Calculated properties

LaMg7 [P4/mmm], neutral magnesium vacancy (V(Mg)) (site 3 of 4), +2% biaxial strain in the (001) plane, 64-atom supercell by DFT-PBEsol -> electronic DOS in a window of about ±0.4 eV centered on the Fermi energy 0.554 states/eV per atom
AsBrSb4Te4, magnesium incorporated on the antimony sublattice (Mg(Sb)) (site 4 of 4) in a sheet, x_Mg = 25% by DFT-PBEsol -> lattice parameter a 4.084 Å, b lattice parameter 7.282 Å, thickness between the outermost atoms 7.336 Å, average nearest-neighbor distance at the 6-coordinate dopant site 2.992 Å, per-atom area change ΔA/A0 -1.002 %
SiGe [P3m1], neutral Ge vacancy, 36-atom cell by DFT-PBEsol -> mean radial shift ⟨Δr⟩ of the defect's first neighbours (negative if inward) -0.303 Å, maximum atomic displacement in the host lattice 0.320 Å
HfWN2 [P-6m2], O substituting for N, 25% O by DFT-PBE -> electronic DOS in a window of about ±0.4 eV centered on the Fermi energy 0.401 states/eV per atom
Ge3Si7 [Imm2] by DFT-PBEsol (remark: doubtful: it includes the strain energy of another functional's geometry) -> formation enthalpy 0.0 eV atom⁻¹
GaInO3 [R-3], (0001) facet, 9.4-Å-thick slab by DFT-PBEsol -> electron affinity χ 4.5 eV
sinoite (N2OSi2), gallium incorporated on the silicon sublattice (Ga(Si)), substituted fraction x = 1/12 by LAK (remark: doubtful: it includes the strain energy of another functional's geometry) -> substitution energy 4.3 eV
MgO8Rh4Zn [F-43m] by DFT (LDA) -> average volume per atom 11 Å³/atom